{"formula": "hexagonal BaNbO3", "sg": "P6_3/mmc", "xc": "r²SCAN", "D(E) averaged from about 0.4 eV below to about 0.4 eV above EF [states/eV per atom]": 0.150}
{"formula": "trigonal MoReS2Se2", "sg": "P3m1", "xc": "r²SCAN+rVV10", "remark": "doubtful: it includes the strain energy of another functional's geometry", "enthalpy of formation [eV atom⁻¹]": -0.57}
{"formula": "orthorhombic GeHfO8Zr2", "sg": "Amm2", "xc": "CHGNet 0.3.0 (machine-learned potential)", "volume [Å^3/atom]": 11.5}
{"formula": "La2GaScO6", "sg": "P4/mmm", "case": "at 5 GPa", "xc": "LDA", "lattice parameter a [Å]": 3.900, "c-axis lattice parameter [Å]": 7.689, "density [g/cm3]": 6.934, "average nearest-neighbor distance [Å]": 2.073, "shortest O nearest-neighbour distance [Å]": 1.854, "maximum distance from O to its first-shell neighbors [Å]": 1.990}